DFT results

We ran HISS on the Nb_Si defect in low quartz (silica) (net spin 2 μB at charge -1 and 1 μB at charge -2) (remark: such values missed their lab check) and found that its relaxation energy in charge state -1, from the equilibrium geometry of charge state -2 is 3.94 eV.

When the Ag_Hf defect in monoclinic hafnium oxide (#14) (net spin 0 μB at charge -1 and 1 μB at charge -2) is calculated with HISS (remark: such values missed their lab check), the relaxation energy in charge state -1, from the equilibrium geometry of charge state -2 is 1.34 eV, the Huang–Rhys factor for lattice relaxation after the charge-state change -2 → -1, evaluated in charge state -1 is 39, the 1D effective phonon energy ħΩ, charge -1, -1/-2 CCD is 30 meV, the relaxation energy in charge state -2, from the equilibrium geometry of charge state -1 is 1.41 eV, the Huang–Rhys factor for lattice relaxation after the charge-state change -1 → -2, evaluated in charge state -2 is 46 and the 1D effective phonon energy ħΩ, charge -2, -1/-2 CCD is 26 meV.

When Os on Al's site in alpha-Al2O3 (R-3c) (net spin 2 μB at charge +3 and 3 μB at charge +2) is calculated with HSE (remark: such values missed their lab check), the relaxation energy in charge state +3, from the equilibrium geometry of charge state +2 is 0.97 eV, the Huang–Rhys factor for lattice relaxation after the charge-state change +2 → +3, evaluated in charge state +3 is 12, the 1D effective phonon energy ħΩ, charge +3, +3/+2 CCD is 66 meV, the relaxation energy in charge state +2, from the equilibrium geometry of charge state +3 is 1.09 eV, the Huang–Rhys factor for lattice relaxation after the charge-state change +3 → +2, evaluated in charge state +2 is 14 and the 1D effective phonon energy ħΩ, charge +2, +3/+2 CCD is 69 meV.

When the Ni_i defect in 4H-silicon carbide (net spin 2 μB at charge +2 and 1 μB at charge +1, in a metastable form at charge +1) is calculated with HISS (remark: such values missed their lab check), the relaxation energy in charge state +2, from the equilibrium geometry of charge state +1 is 0.61 eV, the Huang–Rhys factor for lattice relaxation after the charge-state change +1 → +2, evaluated in charge state +2 is 16, the 1D effective phonon energy ħΩ, charge +2, +2/+1 CCD is 35 meV, the relaxation energy in charge state +1, from the equilibrium geometry of charge state +2 is 0.53 eV, the Huang–Rhys factor for lattice relaxation after the charge-state change +2 → +1, evaluated in charge state +1 is 15 and the 1D effective phonon energy ħΩ, charge +1, +2/+1 CCD is 30 meV.

When the N_i defect in β-gallium oxide (#12) (net spin 1 μB at charge 0 and 0 μB at charge -1, in a metastable form at charge 0) is calculated with DD-r2SCAN (remark: such values missed their lab check), the relaxation energy in charge state 0, from the equilibrium geometry of charge state -1 is 1.51 eV, the Huang–Rhys factor for lattice relaxation after the charge-state change -1 → 0, evaluated in charge state 0 is 37, the 1D effective phonon energy ħΩ, charge 0, 0/-1 CCD is 36 meV, the relaxation energy in charge state -1, from the equilibrium geometry of charge state 0 is 1.81 eV, the Huang–Rhys factor for lattice relaxation after the charge-state change 0 → -1, evaluated in charge state -1 is 38 and the 1D effective phonon energy ħΩ, charge -1, 0/-1 CCD is 45 meV.

When Sn on Ga's site next to interstitial H in InGaZnO4 (P2/m) (with its cations ordered, net spin 1 μB at charge +1 and 0 μB at charge 0, in a metastable form at charge 0) is calculated with DD-r2SCAN (remark: one charge is never the lowest (negative U); the pair isn't bound at some charges; from an extrapolated curve; such values missed their lab check), the relaxation energy in charge state 0, from the equilibrium geometry of charge state +1 is 1.26 eV.

When the N_Si defect in Si (silicon) (net spin 1 μB at charge 0 and 0 μB at charge -1) is calculated with HISS (remark: such values missed their lab check), the relaxation energy in charge state 0, from the equilibrium geometry of charge state -1 is 0.29 eV, the Huang–Rhys factor for lattice relaxation after the charge-state change -1 → 0, evaluated in charge state 0 is 11, the 1D effective phonon energy ħΩ, charge 0, 0/-1 CCD is 25 meV, the relaxation energy in charge state -1, from the equilibrium geometry of charge state 0 is 0.20 eV, the Huang–Rhys factor for lattice relaxation after the charge-state change 0 → -1, evaluated in charge state -1 is 8.5 and the 1D effective phonon energy ħΩ, charge -1, 0/-1 CCD is 23 meV.

When the Rh_Ga defect in GaN (gallium nitride) (net spin 0 μB at charge +2 and 1 μB at charge +1) is calculated with DD-r2SCAN (remark: such values missed their lab check), the relaxation energy in charge state +2, from the equilibrium geometry of charge state +1 is 0.60 eV, the Huang–Rhys factor for lattice relaxation after the charge-state change +1 → +2, evaluated in charge state +2 is 13, the 1D effective phonon energy ħΩ, charge +2, +2/+1 CCD is 41 meV, the relaxation energy in charge state +1, from the equilibrium geometry of charge state +2 is 0.65 eV, the Huang–Rhys factor for lattice relaxation after the charge-state change +2 → +1, evaluated in charge state +1 is 14 and the 1D effective phonon energy ħΩ, charge +1, +2/+1 CCD is 42 meV.